DFT results

initially bare diamond(100), with symmetric dimers (2×1), after adsorbing 1.0 HCl per nm², in-plane supercell area: 1.01 nm2
functional: RPBE//r2SCAN+rVV10
remark: r2SCAN+rVV10 missed its lab check on level shifts; r2SCAN+rVV10's magnetism here may be an artefact
vacuum potential energy step change from the unmodified surface, relative to the deep-slab potential: -0.11 eV

I-substituted H/4H-SiC(000-1) (one H atop each outermost C, 12.2 H per nm² replaced), in-plane supercell area: 0.98 nm2
functional: rev-vdW-DF2//r2SCAN+rVV10
remark: a rebuilt layer, which a real surface needn't reach; on the hexagonally stacked one of this polytype's two terraces; r2SCAN+rVV10 missed its lab check on level shifts
vacuum potential energy step change from the unmodified surface, relative to the deep-slab potential: 1.78 eV

GaN(0001), with three F for every four top Ga atoms, after replacing 1.9 N per nm² by 3 F each, in-plane supercell area: 1.05 nm2
functional: RPBE//r2SCAN+rVV10
remark: the polar slab has an unscreened field
vacuum potential energy step change from the unmodified surface, relative to the deep-slab potential: -0.21 eV

I-covered Si(111) at 11.7 I atoms/nm², starting from the clean (2×2) reconstruction with adatoms and rest atoms, in-plane supercell area: 1.53 nm2
functional: HSE06//r2SCAN+rVV10
remark: a rebuilt layer, which a real surface needn't reach; r2SCAN+rVV10 missed its lab check on level shifts
vacuum potential energy step change from the unmodified surface, relative to the deep-slab potential: 1.08 eV

α-quartz SiO2(10-10) with 7.6 vicinal silanols per nm², after replacing 0.8 OH per nm² by F, in-plane supercell area: 1.31 nm2
functional: HSE06//r2SCAN+rVV10
vacuum potential energy step change from the unmodified surface, relative to the deep-slab potential: 0.09 eV

HF-adsorbed fluorinated m-HfO2(-111) (rearranged, with surface F, 3.1 HF/nm²), in-plane supercell area: 1.31 nm2
functional: HSE06//r2SCAN+rVV10
remark: a rebuilt layer, which a real surface needn't reach
vacuum potential energy step change from the unmodified surface, relative to the deep-slab potential: -0.98 eV

previously adsorbate-free (110) face of rutile-structure GeO2 loaded with 3.7 HCl per square nanometer, in-plane supercell area: 1.07 nm2
functional: HSE06//r2SCAN+rVV10
remark: sensitive to the slab's thickness
vacuum potential energy step change from the unmodified surface, relative to the deep-slab potential: -0.27 eV

initially bare SrO-terminated tetragonal SrTiO3(001) surface with 2 F in place of each of 5.0 O per nm², in-plane supercell area: 1.21 nm2
functional: rev-vdW-DF2//r2SCAN+rVV10
remark: a rebuilt layer, which a real surface needn't reach
vacuum potential energy step change from the unmodified surface, relative to the deep-slab potential: 1.93 eV

(10-10) face of β-Si3N4, initially adsorbate-free, following HBr uptake of 2.3 molecules/nm², in-plane supercell area: 1.32 nm2
functional: r2SCAN+rVV10
remark: a rebuilt layer, which a real surface needn't reach
vacuum potential energy step change from the unmodified surface, relative to the deep-slab potential: -0.46 eV

initially clean α-Al2O3(1-102) surface with 1.6 O atoms per nm² each replaced by 2 Cl, in-plane supercell area: 1.22 nm2
functional: r2SCAN+rVV10
remark: a rebuilt layer, which a real surface needn't reach
vacuum potential energy step change from the unmodified surface, relative to the deep-slab potential: 0.98 eV